First-principles data

## Ge3SiC (Cm)
HSE06 results
remark: doubtful
calculated minimum direct band gap: 0.671 eV

## Ag2SnTe3 (Fdd2), (010) surface, 13.5 Å film
HSE06 results
calculated minimum direct band gap: 0.985 eV